DFT results

* In2GaN3 [C2221], neutral Ga vacancy, 24-atom cell, from the pure elements: MACE-MPA-0 (machine-learned potential) formation energy E_f 6.48 eV
* Hf3Zr4CN6 [P1], neutral missing zirconium atom (site 1 of 4), 28-atom cell, from the pure elements: OFR2 (remark: doubtful: it includes the strain energy of another functional's geometry) formation energy E_f 3.31 eV
* Sc2MnC2(001) [C2/m], 10.8 Å film: SOGGA electron work function 3.14 eV
* RhPd4Zn5 [P4/mmm]: PBEsol atomic volume 13.6 Å3/atom
* CsRbNa2S2 [P4mm], substitutional lead impurity at the sodium site, 1 in 8: PBEsol (remark: doubtful: the moment doesn't fit the electron count, so bands are partly filled on this k-mesh) total spin magnetic moment of the cell 0.778 μB, largest atomic spin magnetic moment 0.170 μB
* Mg7In4Sn [P-3m1], neutral missing indium atom (site 1 of 2), 48-atom cell, from the pure elements: HSE06 (remark: doubtful: it includes the strain energy of another functional's geometry) formation energy E_f 1.06 eV
* Pd3Sb2S2 [I213], neutral boron at an interstitial site, 28-atom cell: MS1 (remark: doubtful: the cells may differ in a second way, such as a distortion that only some of them made, so their differences needn't come from the stated change) DOS within ~0.4 eV of E_F 0.326 states/eV per atom
* Zr8C5N3 [R-3m], substitutional phosphorus impurity at the carbon site (site 1 of 3), 20% P: LDA DOS within ~0.4 eV of E_F 0.277 states/eV per atom